{"formula": "spinel Co2O4Si", "xc": "r2SCAN+U+rVV10", "crystallographic density D_x [g/cm³]": 5.19, "decomposition energy (negative if stable) [meV/atom]": 13, "observed": "density = 5.174 g/cm³ (spinel, from X-ray cell)"}
{"formula": "AlNi2Si", "sg": "Pmc21", "xc": "DFT-PBE", "crystallographic density D_x [g/cm³]": 5.66, "decomposition energy (negative if stable) [meV/atom]": 104, "cohesive energy (E_coh) [eV per atom]": 4.85, "Fermi-level density of states [per eV per atom]": 0.24}
{"formula": "C4K3Pt2Rb", "sg": "P21/m", "xc": "r2SCAN+rVV10", "crystallographic density D_x [g/cm³]": 4.47, "decomposition energy (negative if stable) [meV/atom]": 1, "cohesive energy (E_coh) [eV per atom]": 4.80}
{"formula": "Mn2NiAuBi2", "sg": "P-4m2", "xc": "DFT-r2SCAN", "crystallographic density D_x [g/cm³]": 10.27, "cohesive energy (E_coh) [eV per atom]": 3.28, "Fermi-level density of states [per eV per atom]": 0.197}